Crystal & Method & Remark & log10 k$_{fwd}$ (s⁻¹) at 200 °C & log10 k$_{fwd}$ (s⁻¹) at 300 °C & log10 k$_{fwd}$ (s⁻¹) at 400 °C & log10 of the reverse rate constant in s⁻¹ at 300 °C, per site at unit coverages \\
\hline
the reaction Ru(CH3)Cp(CO)* → RuCp(CO)* + CH3* on Ru(0001) & harmonic transition-state theory on RPBE//rev-vdW-DF2 & - & 13.0 & 13.1 & 13.1 & 4.9 \\
the reaction MoOF2* → MoOF* + F* on Mo(111) & harmonic transition-state theory on rev-vdW-DF2 & this method missed its lab check on barriers & 10.7 & 11.1 & 11.4 & 11.2 \\